When an isolated sheet of Bi1 Sb1 Se1 Te2 [#12] (1 layer) is calculated with PBE+D3(BJ), the cleavage energy is 0.4 J m⁻². When an isolated sheet of alpha-tin monoxide [#129] (2 layers) is calculated with optB88-vdW, the cleavage energy is 0.5 J m⁻². We ran rev-vdW-DF2 on an isolated sheet of ordered WS1.5Se0.5 [#8] (1 layer) and found that its cleavage energy is 0.4 J m⁻². When a sheet of FeSe [P4/nmm] (3 layers) is calculated with rev-vdW-DF2 (remark: doubtful), the cleavage energy is 0.4 J m⁻². When an isolated sheet of Nb1 S8 W3 [#8] (1 layer) is calculated with r2SCAN+D3(BJ), the cleavage energy is 0.5 J m⁻². When an isolated sheet of WSeS (tungsten sulfoselenide) [#164] (5 layers) is calculated with PET-OMat-S+D3(BJ) (machine-learned potential), the cleavage energy is 0.6 J m⁻². We ran PBE+D3(BJ) on a sheet of WMoSe4 [C2/m] (1 layer) and found that its cleavage energy is 0.6 J m⁻². We ran vdW-DF on an isolated sheet of ordered W0.5Mo0.5Te2 [#6] (2 layers) and found that its cleavage energy is 0.3 J m⁻².